First-principles data

Q: What does DFT (PBEsol) give for a neutral Sb-on-Ga antisite in In2Ga2P3Sb (Cmm2) (32-atom cell)?
A: The mean radial shift ⟨Δr⟩ of the defect's first neighbours (negative if inward) is 0.201 Å and the maximum atomic displacement in the host lattice is 0.380 Å.